First-principles data

amorphous InGaZnO4 quenched at 3 K/ps, O atom (bonded to 1 In and 4 Zn; 3.52 Å from the defect) at an O vacancy (charge 0; the missing O was bonded to 2 In and 1 Zn; nearest metals Zn at 1.6 Å, In at 1.9 Å, In at 1.9 Å, Ga at 3.3 Å and Zn at 3.6 Å)
functional: HSE06 on r²SCAN geometries
remark: such values missed their lab check; a learned potential made the glass
¹⁷O C_Q: -2.53 MHz